At the HSE06 + transition-state theory with a kT/h prefactor level, a silicon dangling bond back-bonded to three silicon atoms near the interface of HfO2 with Si(001) (0.7 Å into the Si from interface 2, the lower (001) face of Si against HfO2, total charge +1, reaction: Si-H → bare Si + H in a nearby bond) (remark: one path at one site in one model; the atom ends bonded to another, not bare; the products have a lower arrangement; a carrier stays in the bands, so the reacting atoms have another charge; this method missed its lab check) shows a log10 of the ZPE-corrected reverse rate constant in s⁻¹ at 125 °C of 6.8 and a log10 of the ZPE-corrected reverse rate constant in s⁻¹ at 400 °C of 9.5.
According to HISS + transition-state theory with a kT/h prefactor, a silicon dangling bond back-bonded to three silicon atoms near the interface of SiO2 with Si(001) (0.7 Å into the Si from interface 2, total charge +1, reaction: Si-H + H in a bond of the channel → bare Si + H2) (remark: one path at one site in one model; an end point may not be fully relaxed; the same calculation in HSE06 missed its lab check) has a log10 of the ZPE-corrected reverse rate constant in s⁻¹ at 125 °C of 8.7 and a log10 of the ZPE-corrected reverse rate constant in s⁻¹ at 400 °C of 10.7.
According to r2SCAN+rVV10 + transition-state theory with a kT/h prefactor, a threefold-coordinated Ga with a dangling bond, bonded to two As and one O, near the interface of Al2O3 on the cation-terminated In0.5Ga0.5As(001) surface (0.5 Å into the In0.5Ga0.5As from interface 2, the lower cation-terminated (001) face of In0.5Ga0.5As against Al2O3, total charge 0, reaction: Ga-H + HF → Ga-F + H2) (remark: one path at one site in one model; not checked against measurements) has a log10 of the ZPE-corrected reverse rate constant in s⁻¹ at 125 °C of 2.1 and a log10 of the ZPE-corrected reverse rate constant in s⁻¹ at 400 °C of 6.8.
At the HSE06 + transition-state theory with a kT/h prefactor level, an N dangling bond (backed by three Si) near the interface of Si3N4 on Si(111) (5.2 Å into the amorphous Si3N4 from interface 1, total charge 0, reaction: N• + H2 → N-H + H) (remark: one path at one site in one model; not checked against measurements) shows a log10 of the ZPE-corrected reverse rate constant in s⁻¹ at 125 °C of 8.6 and a log10 of the ZPE-corrected reverse rate constant in s⁻¹ at 400 °C of 10.6.
According to RPBE + transition-state theory with a kT/h prefactor, a Si dangling bond (backed by three Si, a centre of the Pb family) near the interface of Si2N2O on Si(001) (0.8 Å into the Si from interface 1, total charge 0, reaction: Si• + HF → Si-F + H) (remark: one path at one site in one model; the released atom ends up bonded, not free; an end point may not be fully relaxed; not checked against measurements) has a log10 of the ZPE-corrected reverse rate constant in s⁻¹ at 125 °C of -5.2 and a log10 of the ZPE-corrected reverse rate constant in s⁻¹ at 400 °C of 2.4.
At the HSE06 + transition-state theory with a kT/h prefactor level, regular O atom near the a-HfO2/a-InGaZn4O7 interface (2.0 Å into the amorphous InGaZn4O7 from interface 2, total charge +1, reaction: O-H → H on another O, sought towards the channel's middle) (remark: one path at one site in one model; not checked against measurements) shows a log10 of the ZPE-corrected reverse rate constant in s⁻¹ at 125 °C of -0.3 and a log10 of the ZPE-corrected reverse rate constant in s⁻¹ at 400 °C of 5.3.
At the HSE06 + transition-state theory with a kT/h prefactor level, near-interfacial V_O in an amorphous HfO2/Al2O3 bilayer, both layers amorphous (0.9 Å into the amorphous HfO2 from interface 1, total charge +2, reaction: H in the O vacancy + H on a nearby anion → the vacancy + H2) (remark: one path at one site in one model; may include a change elsewhere in the stack; the products have a lower arrangement; not checked against measurements) shows a log10 of the ZPE-corrected reverse rate constant in s⁻¹ at 125 °C of 6.9 and a log10 of the ZPE-corrected reverse rate constant in s⁻¹ at 400 °C of 9.6.
At the HISS + transition-state theory with a kT/h prefactor level, near-interface trivalent silicon (two N back bonds, one O back bond), Si4O5N2 on Si(001) (4.1 Å into the amorphous Si4O5N2 from interface 1, total charge 0, reaction: Si-H + H2O → Si-OH + H2) (remark: one path at one site in one model; an end point may not be fully relaxed; not checked against measurements) shows a log10 of the ZPE-corrected reverse rate constant in s⁻¹ at 125 °C of -15.0 and a log10 of the ZPE-corrected reverse rate constant in s⁻¹ at 400 °C of -3.3.
At the HISS + transition-state theory with a kT/h prefactor level, near-interfacial V_O in an amorphous HfO2/InGaZnO4 bilayer, both layers amorphous (5.7 Å into the amorphous HfO2 from interface 1, total charge +2, reaction: H in the O vacancy + H on a nearby anion → the vacancy + H2) (remark: one path at one site in one model; the products have a lower arrangement; not checked against measurements) shows a log10 of the ZPE-corrected reverse rate constant in s⁻¹ at 125 °C of 10.1 and a log10 of the ZPE-corrected reverse rate constant in s⁻¹ at 400 °C of 11.5.
According to RPBE + transition-state theory with a kT/h prefactor, regular In-O bond near the a-Al2O3/a-InGaZnO4 interface (3.3 Å into the amorphous InGaZnO4 from interface 2, total charge 0, reaction: In-O + HF → In-F + H-O) (remark: one path at one site in one model; more than one step, with one saddle converged; not checked against measurements) has a log10 of the ZPE-corrected reverse rate constant in s⁻¹ at 125 °C of 2.9 and a log10 of the ZPE-corrected reverse rate constant in s⁻¹ at 400 °C of 7.2.
At the r2SCAN + transition-state theory with a kT/h prefactor level, near-interfacial V_O in an amorphous Al2O3/InGaZn4O7 bilayer, both layers amorphous (2.6 Å into the amorphous InGaZn4O7 from interface 2, total charge 0, reaction: the O vacancy + H2 → 2 H on its cations) (remark: one path at one site in one model; not checked against measurements) shows a log10 of the ZPE-corrected reverse rate constant in s⁻¹ at 125 °C of -1.5 and a log10 of the ZPE-corrected reverse rate constant in s⁻¹ at 400 °C of 4.6.
According to r2SCAN + transition-state theory with a kT/h prefactor, an O vacancy near the interface of amorphous HfO2 on amorphous In3GaZn2O8 (1.2 Å into the amorphous HfO2 from interface 2, total charge +1, reaction: H in the O vacancy → the vacancy + H on a nearby anion) (remark: one path at one site in one model; the products have a lower arrangement; not checked against measurements) has a log10 of the ZPE-corrected reverse rate constant in s⁻¹ at 125 °C of 10.9 and a log10 of the ZPE-corrected reverse rate constant in s⁻¹ at 400 °C of 11.9.
According to HISS + transition-state theory with a kT/h prefactor, trivalent Si center back-bonded to two Si atoms and one O atom near the interface of Si(001)/SiO2/HfO2 (0.5 Å into the Si from interface 4, the lower (001) face of Si against SiO2, total charge +1, reaction: Si-H + H on an anion → bare Si + H2) (remark: one path at one site in one model; the same calculation in HSE06 missed its lab check) has a log10 of the ZPE-corrected reverse rate constant in s⁻¹ at 125 °C of 4.9 and a log10 of the ZPE-corrected reverse rate constant in s⁻¹ at 400 °C of 8.4.
At the r2SCAN + transition-state theory with a kT/h prefactor level, an O vacancy near the interface of amorphous Al2O3 on bixbyite In2O3(001) (7.2 Å into the bixbyite In2O3 from interface 2, total charge 0, reaction: the O vacancy + H2 → 2 H on its cations) (remark: one path at one site in one model; an end point may not be fully relaxed; not checked against measurements) shows a log10 of the ZPE-corrected reverse rate constant in s⁻¹ at 125 °C of -2.4 and a log10 of the ZPE-corrected reverse rate constant in s⁻¹ at 400 °C of 4.1.
According to HSE06 + transition-state theory with a kT/h prefactor, an unsaturated Si bond (backing atoms Ge, Ge, O) in the vicinity of the boundary between HfO2/SiO2 and Si0.75Ge0.25(001) constrained to the Si in-plane lattice parameter (0.4 Å into the Si0.75Ge0.25 from interface 4, the lower (001) face of Si0.75Ge0.25 against SiO2, total charge 0, reaction: Si-H + H2O → Si-OH + H2) (remark: one path at one site in one model; more than one step, with one saddle converged; the products have a lower arrangement; not checked against measurements) has a log10 of the ZPE-corrected reverse rate constant in s⁻¹ at 125 °C of -5.0 and a log10 of the ZPE-corrected reverse rate constant in s⁻¹ at 400 °C of 2.6.
At the HISS + transition-state theory with a kT/h prefactor level, regular O atom near the a-HfO2/a-InGa3Zn2O8 interface (4.0 Å into the amorphous InGa3Zn2O8 from interface 2, total charge +1, reaction: O-H → H on another O, sought towards the channel's middle) (remark: one path at one site in one model; the products have a lower arrangement; not checked against measurements) shows a log10 of the ZPE-corrected reverse rate constant in s⁻¹ at 125 °C of 10.9 and a log10 of the ZPE-corrected reverse rate constant in s⁻¹ at 400 °C of 11.9.
At the r2SCAN + transition-state theory with a kT/h prefactor level, an O vacancy near the interface of amorphous Al2O3 on amorphous SiO2 (2.1 Å into the amorphous Al2O3 from interface 1, total charge +1, reaction: H in the O vacancy → the vacancy + H on a nearby anion) (remark: one path at one site in one model; the products have a lower arrangement; not checked against measurements) shows a log10 of the ZPE-corrected reverse rate constant in s⁻¹ at 125 °C of 10.4 and a log10 of the ZPE-corrected reverse rate constant in s⁻¹ at 400 °C of 11.7.
At the r2SCAN + transition-state theory with a kT/h prefactor level, a Si dangling bond (backed by three N) near the interface of Si3N4 on the polar faces of Al0.25Ga0.75N (5.1 Å into the amorphous Si3N4 from interface 2, the N face, (000-1), of Al0.25Ga0.75N against Si3N4, total charge 0, reaction: Si• + HF → Si-F + H) (remark: one path at one site in one model; a higher saddle may be missing; more than one step, with one saddle converged; not checked against measurements) shows a log10 of the ZPE-corrected reverse rate constant in s⁻¹ at 125 °C of 5.8 and a log10 of the ZPE-corrected reverse rate constant in s⁻¹ at 400 °C of 8.9.
At the r2SCAN + transition-state theory with a kT/h prefactor level, a Si₂Ge≡Ge• centre near the SiO2/relaxed Si0.25Ge0.75(001) interface (0.9 Å into the Si0.25Ge0.75 from interface 1, total charge 0, reaction: Ge-H → bare Ge + H in a nearby bond) (remark: one path at one site in one model; the products have a lower arrangement; the same calculation in HSE06 missed its lab check) shows a log10 of the ZPE-corrected reverse rate constant in s⁻¹ at 125 °C of 9.1 and a log10 of the ZPE-corrected reverse rate constant in s⁻¹ at 400 °C of 10.9.
At the r2SCAN+rVV10 + transition-state theory with a kT/h prefactor level, a Si dangling bond with two C back-bonds and one N back-bond near the nitridated SiO2/4H-SiC(11-20) interface (0.6 Å into the 4H-SiC from interface 1, total charge 0, reaction: Si• + H2O → Si-OH + H) (remark: one path at one site in one model; an end point may not be fully relaxed; more than one step, with one saddle converged; the path dips below its end; not checked against measurements) shows a log10 of the ZPE-corrected reverse rate constant in s⁻¹ at 125 °C of 1.8 and a log10 of the ZPE-corrected reverse rate constant in s⁻¹ at 400 °C of 6.6.
At the HSE06 + transition-state theory with a kT/h prefactor level, an N vacancy near the interface of Al2O3 on GaN(0001) (0.9 Å into the GaN from interface 2, the N face, (000-1), of GaN against Al2O3, total charge +2, reaction: H in the N vacancy → the vacancy + H on a nearby anion) (remark: one path at one site in one model; the products have a lower arrangement; not checked against measurements) shows a log10 of the ZPE-corrected reverse rate constant in s⁻¹ at 125 °C of 9.8 and a log10 of the ZPE-corrected reverse rate constant in s⁻¹ at 400 °C of 11.3.
According to r2SCAN + transition-state theory with a kT/h prefactor, an O vacancy near the interface of amorphous SiO2 on amorphous InGaZnO4 (6.4 Å into the amorphous InGaZnO4 from interface 1, total charge +2, reaction: H in the O vacancy + H on a nearby anion → the vacancy + H2) (remark: one path at one site in one model; not checked against measurements) has a log10 of the ZPE-corrected reverse rate constant in s⁻¹ at 125 °C of 8.3 and a log10 of the ZPE-corrected reverse rate constant in s⁻¹ at 400 °C of 10.4.
According to r2SCAN+rVV10 + transition-state theory with a kT/h prefactor, a C dangling bond (backed by three C) near the interface of SiO2 on diamond(111) (0.8 Å into the diamond from interface 2, total charge 0, reaction: C• + H2 → C-H + H) (remark: one path at one site in one model; not checked against measurements) has a log10 of the ZPE-corrected reverse rate constant in s⁻¹ at 125 °C of 10.4 and a log10 of the ZPE-corrected reverse rate constant in s⁻¹ at 400 °C of 11.7.
According to HISS + transition-state theory with a kT/h prefactor, a threefold-coordinated Si atom bonded to two O and one Si near the interface of SiO2 on Si0.75Ge0.25(110) strained to the in-plane lattice constant of Si (1.4 Å into the amorphous SiO2 from interface 1, total charge -1, reaction: Si-H + H in a bond of the channel → bare Si + H2) (remark: one path at one site in one model; the bonds that change differ from those named; the products have a lower arrangement; the same calculation in HSE06 missed its lab check) has a log10 of the ZPE-corrected reverse rate constant in s⁻¹ at 125 °C of 4.7 and a log10 of the ZPE-corrected reverse rate constant in s⁻¹ at 400 °C of 8.3.